Computed values

Task: estimate the r2SCAN result for ScPdAuSn (F-43m).
Answer: nearest neighbours (Pd–Sn) 2.88 Å, nearest neighbours (Sc–Au) 2.88 Å and nearest neighbours (Sc–Pd) 2.88 Å

Task: estimate the r²SCAN+rVV10 result for C15H13Br2CoN5S (P-1).
Answer: nearest neighbours (Co–Br) 2.36 Å

Task: estimate the r2SCAN result for La6Ga11TaO28 (C2).
Answer: nearest neighbours (Ga–O) 1.80 Å, nearest neighbours (Ta–O) 1.98 Å and nearest neighbours (La–O) 2.38 Å

Task: estimate the r2SCAN result for Pd4CuTe (Cmcm).
Answer: nearest neighbours (Pd–Cu) 2.64 Å, nearest neighbours (Pd–Pd) 2.73 Å and nearest neighbours (Pd–Te) 2.73 Å

Task: estimate the r2SCAN result for Sc6Zr2O (C2/m).
Answer: nearest neighbours (Sc–O) 2.20 Å, nearest neighbours (Sc–Sc) 2.90 Å and nearest neighbours (Sc–Zr) 3.08 Å

Task: estimate the r²SCAN+rVV10 result for La4IrPS2 (P2/m).
Answer: nearest neighbours (La–Ir) 2.83 Å, nearest neighbours (La–P) 2.94 Å and nearest neighbours (La–S) 2.97 Å

Task: estimate the r²SCAN+U result for FeTiF6 (C2).
Answer: nearest neighbours (Ti–F) 1.86 Å and nearest neighbours (Fe–F) 2.02 Å

Task: estimate the r²SCAN+rVV10 result for C15H9BrN2O3S (P-1).
Answer: nearest neighbours (C–Br) 1.89 Å

Task: estimate the r2SCAN result for Y2Co2Ag (P4/mbm).
Answer: nearest neighbours (Co–Co) 2.27 Å, nearest neighbours (Y–Co) 2.84 Å and nearest neighbours (Co–Ag) 2.96 Å

Task: estimate the r²SCAN+rVV10 result for BeHfTe (Cmcm).
Answer: nearest neighbours (Be–Be) 2.09 Å, nearest neighbours (Be–Te) 2.38 Å and nearest neighbours (Be–Hf) 2.60 Å

Task: estimate the r²SCAN+U+rVV10 result for K2NiBr2Cl4 (I4/mmm).
Answer: nearest neighbours (Ni–Cl) 2.23 Å, nearest neighbours (Ni–Br) 2.39 Å and nearest neighbours (K–Cl) 3.41 Å

Q: What does r2SCAN give for Ce3PuO8 (Cmmm)?
A: The nearest neighbours (Pu–O) is 2.33 Å and the nearest neighbours (Ce–O) is 2.35 Å.